First-principles data

r2SCAN meta-GGA predicts that a calcium dopant on a lanthanum site (15-fold site) in La2Zn5Sn in P21/m (1/8 substitution) has a mean density of states in a window of roughly ±0.4 eV centred on EF of 0.439 states/eV per atom.